crystal, space group, theory, density [g/cc], mean distance to the closest neighbouring atom [angstrom], unit-cell parameter a [angstrom], cell parameter along the c axis [angstrom], shortest interatomic distance involving Ni [angstrom], observed
NiSi, P63/mmc, GGA-PBE, 4.648, 2.252, 3.987, 4.504, 2.252, NiSi (Pnma): density = 5.927 g/cm³ (X-ray)